{"compound": "gaseous AlFBr2", "method": "ωB97M-V//r2SCAN+rVV10", "remark": "only r2SCAN+rVV10 has a lab check's verdict", "dimerisation energy (per dimer, negative if bound) [eV]": -1.95}